First-principles data

MoIrO5(010) surface (space group Amm2, #38), 7.9 Å film
functional: r2SCAN
remark: doubtful: it includes the strain energy of another functional's geometry
surface energy: 0.79 J/m2

Zn3SeS2 (space group Imm2, #44)
functional: r2SCAN
energy of mixing from ZnSe and ZnS in the F-43m structure: 6.361 meV/atom

SnSiO4 (space group Cmmm, #65), neutral vacant O site (VO) (4-fold site), under +1.5% of biaxial strain in the (010) plane ({110} on the underlying tetragonal axes), 24-atom cell, from the pure elements
functional: LDA
remark: doubtful: it includes the strain energy of another functional's geometry
defect formation energy: 3.99 eV

SrZn2AsSb (space group P3m1)
functional: revPBE
volume: 26.5 Å³/atom

Re2C (space group P6_3/mmc, #194), neutral vacant C site (VC), 24-atom cell
functional: PBEsol
density of states within about 0.4 eV of the Fermi level: 0.380 states/eV per atom

MgZnO2 (space group Pmn21), (100) surface, 6.6 Å film
functional: PBE+D3
computed band gap: 2.15 eV
measured: Mg0.5Zn0.5O (alloy): band gap = 4.5 eV (film, metastable solid solution)

Si2GeC (space group I2_12_12_1, #24)
functional: SCAN
energy of mixing from Si3Ge and GeC3 in the P-4m2 structure: -67.62 meV/atom

GeSiO4(110) surface (space group I4_1md, #109), 8.7 Å film
functional: optB88-vdW
ionization energy: 8.72 eV

GaMg2Li (space group Fm-3m, #225), In at the Li position (InLi), 1 in 8
functional: PBE
remark: doubtful: the k-mesh, or the interpolation on it, may be too coarse
density of states within about 0.4 eV of the Fermi level: 0.246 states/eV per atom

WZ GaAs, neutral H interstitial (H_i), 36-atom cell, As-rich
functional: PBE+D3
remark: doubtful: it includes the strain energy of another functional's geometry
defect formation energy: 1.87 eV

Si2N2O (space group Cmc21), neutral O interstitial, 30-atom cell
functional: PBEsol
largest shift of a host atom: 0.661 Å

Nb2W2Se5Te3 (space group P3m1), neutral Te-on-Nb antisite (next to 3 Se and 3 Te), 36-atom cell
functional: rev-vdW-DF2
mean outward shift of the defect site's first shell of neighbours: 0.281 Å
largest shift of a host atom: 0.364 Å